HSE06 + one-dimensional multiphonon theory run on 4H-SiC in P63mc, C on Si's site next to Cl on C's site, on the hexagonal site of C and the quasi-cubic site of Si, net spin 1 μB at charge +2 and 0 μB at charge +1, in a metastable form at charge +2 (remark: such values missed their lab check badly, and real capture can be far faster) finished: direct multiphonon capture cross-section at 300 K (hole capture at charge +1) = 9.7e-23 cm², direct multiphonon capture cross-section at 150 K (hole capture at charge +1) = 6.8e-24 cm², direct multiphonon capture cross-section at 450 K (hole capture at charge +1) = 6.4e-22 cm², direct multiphonon capture coefficient at 300 K (hole capture at charge +1) = 8.8e-16 cm³/s, activation energy of the capture cross-section near 300 K (hole capture at charge +1) = 0.11 eV
r2SCAN + one-dimensional multiphonon theory with HSE06 coupling run on gallium mononitride, aluminum-vacancy pair (Al(Ga)–V(N)), μ_tot(q = +2) = 1 μB, μ_tot(q = +1) = 0 μB (remark: one charge is never the lowest (negative U); the pair isn't bound at some charges; one charge would lose its carrier to a band; other routes probably dominate; such values missed their lab check badly, and real capture can be far faster) finished: direct multiphonon capture cross-section at 300 K (electron capture at charge +2) = 1.1e-19 cm²
HISS + one-dimensional multiphonon theory with HSE06 coupling run on aluminium nitride, iridium-for-aluminum substitution (Ir(Al)), μ_tot(q = +2) = 0 μB, μ_tot(q = +1) = 1 μB (remark: other routes probably dominate; such values missed their lab check badly, and real capture can be far faster) finished: direct multiphonon capture cross-section at 300 K (hole capture at charge +1) = 2.7e-24 cm²